Simulation summary

According to rev-vdW-DF2, Ga2 Mg2 S1 Se4 (P-3m1) has a calculated electronic band gap of 0.51 eV.
According to r2SCANh, orthorhombic bismuth metasilicate (Cmc2$_{1}$) has a calculated electronic band gap of 4.04 eV.
According to r²SCAN, Cl1 N1 Nd2 (P6$_{3}$/mmc) (remark: 4f levels left out) has a calculated electronic band gap of 0.00 eV.
According to r2SCAN+rVV10, Be1 Cs1 Dy1 Te3 (Cmcm) (remark: 4f levels left out) has a calculated electronic band gap of 1.62 eV.
According to r2SCAN+rVV10, Ba4 Bi5 Sn2 (I4/mmm) has a calculated electronic band gap of 0.00 eV.
At the DD-r2SCANH with spin-orbit coupling level, Cu2 S3 Se1 Si1 Zn1 (Cm) shows a calculated electronic band gap of 2.43 eV.
At the HSE level, Na2Ti3O7-type lithium trititanate shows a calculated electronic band gap of 4.81 eV.
According to r2SCAN+rVV10, Bi2 Ca1 Pd1 (P4/nmm) has a calculated electronic band gap of 0.00 eV.
According to r2SCAN+rVV10, Al1 Ga1 Sb2 (R3m) has a calculated electronic band gap of 0.68 eV.
At the HSE06+D3 level, In2 Mg2 S4 Te1 (P-3m1) shows a calculated electronic band gap of 0.00 eV.
According to an optimally tuned hybrid, Al1 Ba1 Nd1 O4 (I4mm) (remark: 4f levels left out) has a calculated electronic band gap of 5.01 eV.
At the rev-vdW-DF2 level, BaCu (P63/mmc) shows a calculated electronic band gap of 0.00 eV.
According to HSE, Au2 Ca1 O4 (I4$_{1}$/a) has a calculated electronic band gap of 3.35 eV.
At the GGA-PBEsol level, Bi2 Pt3 S2 (I2$_{1}$3) shows a calculated electronic band gap of 0.00 eV.
According to r²SCAN, Co2 Sn2 Th1 (P4/nmm) has a calculated electronic band gap of 0.00 eV.
According to HSE, Se4 Sn1 Zr1 (P2/m) has a calculated electronic band gap of 0.29 eV.
At the r2SCAN+rVV10 level, Ga2 Pb1 Te4 (Cccm) shows a calculated electronic band gap of 0.93 eV.
At the DD-r2SCANH level, scandium oxysulfide (Sc$_{2}$O$_{2}$S) (P6$_{3}$/mmc) shows a calculated electronic band gap of 3.58 eV.
According to HSE, Hg1 Mg1 S4 Zn2 (I-42m) has a calculated electronic band gap of 2.68 eV.
At the HSE level, Th3PN3 (R3m) shows a calculated electronic band gap of 1.99 eV.
According to r²SCAN, Mg1 Se4 Zn3 (I-42m) has a calculated electronic band gap of 2.17 eV.
At the TASK level, Zn2Sn2AsP3 (C2) shows a calculated electronic band gap of 1.53 eV.
According to HSE, Al1 In1 S3 (P6$_{1}$) has a calculated electronic band gap of 3.48 eV.
According to HSE, LaAsP4 (P21/m) has a calculated electronic band gap of 0.61 eV.
At the HSE level, sodium hexafluoroindate (Na$_{3}$InF$_{6}$) (P2$_{1}$/c) shows a calculated electronic band gap of 7.57 eV.
Experiment gives HfO2 (amorphous) a band gap of 5.7 eV (electron energy loss spectroscopy). At the DD-RSH-CAM with spin-orbit coupling level, t-hafnium dioxide shows a calculated electronic band gap of 7.37 eV.
At the r2SCAN+rVV10 level, S3 Se1 Sr4 (C2/m) shows a calculated electronic band gap of 2.72 eV.
At the HSE level, SrZrO3 (Pnma) shows a calculated electronic band gap of 5.31 eV.
Measurements on TiNi (Pm-3m) find a band gap of 0 eV (austenite, metallic, no gap). At the r²SCAN level, B2 nickel titanium (Pm-3m) shows a calculated electronic band gap of 0.00 eV.
According to HSE, ThTiO4 (I41/amd) has a calculated electronic band gap of 5.56 eV.
According to r²SCAN, Ge1 La4 Te3 (Cmmm) has a calculated electronic band gap of 0.00 eV.
According to r2SCAN+U, O8 Sr2 V3 (C2/m) has a calculated electronic band gap of 1.16 eV.